AgAu7CuSn2 in Cm, -1.5% uniaxial strain along [100]
functional: LDA
D(E) averaged from about 0.4 eV below to about 0.4 eV above EF: 0.314 states/eV per atom